Simulation summary

[vdW-DF2] Cu₂TeI₂Br₄ (space group P-1): Cu₂TeBr₆–Cu₂TeI₆ mixing energy (R-3 endmembers as reference) = 1.738 meV atom⁻¹